DFT results

V_Ga near the SiO2/Al0.25Ga0.75N interface on the polar faces of Al0.25Ga0.75N, Al0.25Ga0.75N side of interface 2, the N-face (000-1) of Al0.25Ga0.75N facing SiO2, 3.9 Å in, 4 N neighbours by DFT (r2SCAN) (remark: one site in one model; one charge is only metastable; the defect moves or rebonds away from this site; includes a wider rearrangement of the stack; not converged with the cell's size; the same calculation in HSE06 missed its lab check) → +4/+3 trap level above the Al0.25Ga0.75N valence band edge -0.16 eV
N-vacancy–2H complex near the interface of a Si3N4 overlayer on the polar Al0.25Ga0.75N faces, cation-polar (0001) Al0.25Ga0.75N/Si3N4 interface #1, site 1.4 Å into Al0.25Ga0.75N by HISS (remark: one site in one model; the passivant doesn't stay bonded at the defect; its depth differs with its charge; the same calculation in HSE06 missed its lab check) → +3/+1 trap level above the Al0.25Ga0.75N valence band edge 2.57 eV